[RPBE] N at an asymmetric GB (Σ75, misorientation angle 52.2°, planes (3 -4 0)/(2 -11 10)) in W (bcc), minimum-energy arrangement found, solute density 2.66 atoms nm⁻² (remark: not checked against measurements): segregation energy from its most stable site in bulk W, mean per solute atom (negative if bound) = -2.63 eV